Simulation summary

## tetragonal TiMo3Co8 in P-4m2, +2% biaxial strain in (001), no Poisson relaxation
PBEsol results
mean density of states in a window of roughly ±0.4 eV centred on E_F: 1.630 states/eV per atom
spin polarization near E_F: -14.30 %
largest on-site spin moment: 0.665 Bohr magnetons
average in-plane stress (σ_xx + σ_yy)/2 (tensile > 0): 10.68 GPa

## monoclinic Zr8CN7 in C2/m
r²SCAN results
mean density of states in a window of roughly ±0.4 eV centred on E_F: 0.301 states/eV per atom

## trigonal Nb3MoS7Se in P3m1, (0001) plane strained biaxially by +1.5%
PBE+D3(BJ) results
remark: doubtful
mean density of states in a window of roughly ±0.4 eV centred on E_F: 0.542 states/eV per atom

## tetragonal Pb3Be3S2Se4 in P4mm
PBE results
mean density of states in a window of roughly ±0.4 eV centred on E_F: 0.121 states/eV per atom

## orthorhombic W2Co2CS in Pmn21, +3% strain along the [010] axis, no transverse cell relaxation
PW91 results
mean density of states in a window of roughly ±0.4 eV centred on E_F: 0.658 states/eV per atom

## cubic Ti3NiSi8 in Pm-3m
LDA results
mean density of states in a window of roughly ±0.4 eV centred on E_F: 0.633 states/eV per atom
G_H: 31.18 GPa
E_VRH: 85.61 GPa
elastic tensor component C11: 133.0 GPa
elastic tensor component C12: 102.0 GPa
elastic tensor component C44: 49.55 GPa

## tetragonal Pt3Fe in P4/mmm, +3.6% biaxial strain in (001), no Poisson relaxation
PW91 results
mean density of states in a window of roughly ±0.4 eV centred on E_F: 0.993 states/eV per atom
largest on-site spin moment: 3.426 Bohr magnetons
experimental value: unstrained Pt3Fe (phase not stated): ordered moment 3.3 μB (for Fe)

## YScV2Si4S4 in I4mm, +0.8% biaxial strain in the (001) plane
r²SCAN results
mean density of states in a window of roughly ±0.4 eV centred on E_F: 0.422 states/eV per atom
strain energy: 1.526 meV/atom
average in-plane stress (σ_xx + σ_yy)/2 (tensile > 0): 1.915 GPa

## Ta6Co7 μ phase, under +6.75% shear between [11-20] and [1-100]
PBEsol results
mean density of states in a window of roughly ±0.4 eV centred on E_F: 1.119 states/eV per atom
strain energy: 24.52 meV/atom
σ_shear: 8.790 GPa

## orthorhombic Mo3ReS8 in Pmm2, (010) plane strained biaxially by +1.6%
GFN1-xTB (tight binding) results
remark: doubtful: it relaxed to a cell whose proportions differ from the given one's by over 8%
mean density of states in a window of roughly ±0.4 eV centred on E_F: 0.282 states/eV per atom
strain energy: 4.947 meV/atom
average in-plane stress (σ_xx + σ_yy)/2 (tensile > 0): 2.758 GPa

## monoclinic Sn5Ge5Si2 in Cm, under +1.8% shear between [100] and [010]
PBE results
mean density of states in a window of roughly ±0.4 eV centred on E_F: 0.110 states/eV per atom
strain energy: 1.077 meV/atom
σ_shear: 0.664 GPa

## trigonal ordered HfSTe0.5Se0.5 in P3m1, (0001) plane strained biaxially by +1.2%
PBE+D3(BJ) results
mean density of states in a window of roughly ±0.4 eV centred on E_F: 0.145 states/eV per atom
strain energy: 2.347 meV/atom
average in-plane stress (σ_xx + σ_yy)/2 (tensile > 0): 1.489 GPa

## monoclinic ordered Hf0.5Zr0.5Ta0.5Nb0.5S4 in P2/m
r2SCAN+rVV10 results
remark: doubtful
mean density of states in a window of roughly ±0.4 eV centred on E_F: 0.356 states/eV per atom

## trigonal Hf2Zr3NbN6 in P3m1
PBE results
mean density of states in a window of roughly ±0.4 eV centred on E_F: 0.285 states/eV per atom

## hexagonal TiMoN2 in P-6, (0001) plane strained biaxially by +4.5%
WC results
mean density of states in a window of roughly ±0.4 eV centred on E_F: 0.208 states/eV per atom

## monoclinic Hf3CN2 in P21/m, (001) plane strained biaxially by -1%
r²SCAN results
mean density of states in a window of roughly ±0.4 eV centred on E_F: 0.242 states/eV per atom
strain energy: 4.443 meV/atom
average in-plane stress (σ_xx + σ_yy)/2 (tensile > 0): -5.825 GPa